| Crystal | Symmetry | System | Method | Remark | Result |
|---|---|---|---|---|---|
| MoWIr4Ga2 | P4/mmm | - | DFT (LDA) | - | density of states within about 0.2 eV of the Fermi level 0.383 states/eV per atom |
| MnPtCo3Ni3 | Amm2 | - | rMS-RPBEl | doubtful: it includes the strain energy of another functional's geometry | formation energy -0.08 eV per atom |
| MoFe3 | Pmmn | - | SevenNet-0 (machine-learned potential) | - | volume 12.0 Å³ per atom |
| BeHg3SeTe3 | Amm2 | under 1 GPa | B3PW91 | - | calculated band gap 0.90 eV |
| Nb4MnCrB4 | P4/m | - | MACE-MPA-0 (machine-learned potential) | - | bulk modulus 293 GPa |
| Ti3Sn | Pm-3m | +2.4% (110) biaxial strain | rev-vdW-DF2 | - | volume 18.2 Å³ per atom |
| TiCl3 (titanium(III) chloride) | - | sheet, +4% uniaxial strain along the shortest lattice vector | WC | - | work function 5.09 eV |
| Mg2PbCl6 | P-31m | - | DFT-PBEsol | - | lowest optical phonon at the zone centre (negative if imaginary) 46.70 cm⁻¹ |
| Mg2CdI6 | C2/m | under 2 GPa | r2SCAN+D3(BJ) | doubtful | hole mass (harmonic mean over directions) 0.869 m_e |
| W3MoCu2Ga10 | P4/mmm | - | DFT-PBEsol | - | density of states within about 0.4 eV of the Fermi level 0.234 states/eV per atom |
| ordered Ga0.8Al0.2P | I-4m2 | - | DFT-PBEsol | - | median energy of the optical transitions 4.457 eV |
| Na4Li4HfTiO8 | P-1 | - | DFT-PBEsol | doubtful | hole mass (harmonic mean over directions) 1.292 m_e |